Q: What does r²SCAN+U (on a learned potential's structures, which DFT didn't relax again where its forces were small, with any size correction from that potential's own relaxations) give for Ac₄Co₃WO₁₂ (actinium cobalt tungsten oxide) (P2₁/c, No. 14) (ion: O, by: vacancy, directions: 3) (remark: here with no correction for the supercell's size)?
A: The oxygen vacancy migration energy for three-dimensional diffusion is 0.35 eV.

Q: What does r²SCAN+rVV10 give for Li₃As₄O₁₂ (P1̄, No. 2)?
A: The Young's modulus is 135 GPa.

Task: estimate the HSE06+D3 result for TlIn₃O₃(OH)₅F (Pmn2₁, No. 31).
Answer: formation energy from the elements -1.38 eV atom⁻¹

Q: What does r²SCAN+rVV10 give for RbYHf₂O₆ (rubidium yttrium hafnium oxide) (P2₁/c, No. 14)?
A: The bulk modulus B is 114 GPa.